r2SCAN+U run on triclinic VAl2MgO6 (P1) finished: band gap pressure coefficient = -7.0 meV/GPa, calculated V(dE_g/dV) = 1.51 eV, calculated volume deformation potential of the minimum direct band gap = 0.58 eV, logarithmic derivative of the magnetic moment with respect to volume = 0.33, bulk modulus = 215 GPa
DFT-r2SCAN run on orthorhombic In4HfSc3 (Pmma) finished: calculated energy band gap = 0.0 eV
DFT-r2SCAN run on trigonal InAg6Ba2 (P-3m1) finished: optical reflectivity R at 450 nm = 59 %, optical reflectivity R at 550 nm = 66 %, optical reflectivity R at 633 nm = 68 %, optical reflectivity R at 650 nm = 67 %
DFT-r2SCAN run on tetragonal AuCuYGe2 (I-4m2) finished: plasma frequency = 4.57 eV, RMS Fermi velocity = 8.58 ×10⁵ m/s, ρλ = 20.8 ×10⁻¹⁶ Ω m², lowest Drude plasma frequency = 4.10 eV, max. plasma freq. = 4.79 eV, resistivity × MFP along the best axis = 20.1 ×10⁻¹⁶ Ω m²
DFT-r2SCAN run on MgRuRhSi (F-43m) finished: Ru 4d partial density of states at the Fermi level per eV per Ru atom = 0.50, Rh 4d partial density of states at the Fermi level per eV per Rh atom = 0.21, Si 3p partial density of states at the Fermi level per eV per Si atom = 0.15
r2SCAN+rVV10 shifted to the HSE06 gap run on monoclinic Sc2Br3Cl (C2/m) finished: calculated absorption onset energy minus bandgap = 0.17 eV, absorption threshold for vertical transitions at α = 10 μm⁻¹ = 1.01 eV, coefficient of direct absorption for 589 nm light = 11 per μm, ideal solar cell efficiency η (thickness L = 0.5 μm, direct absorption) = 23.8 %
DFT-r2SCAN run on orthorhombic IrRuNiV (Pmmm) finished: unscreened Drude plasma frequency ħω_p = 5.38 eV, smallest principal value of unscreened ħω_p = 4.74 eV, −ε_1/ε_2 at 633 nm = 0.19, absorptance averaged over the solar spectrum in the opaque limit = 29 %, VLT (10 nm film) = 7 %, width of the energy range where the principal components of Re ε differ in sign = 0.00 eV
DFT-r2SCAN run on monoclinic K3Al4P2O8F9 (P21/m) finished: E_form = -3.3 eV/atom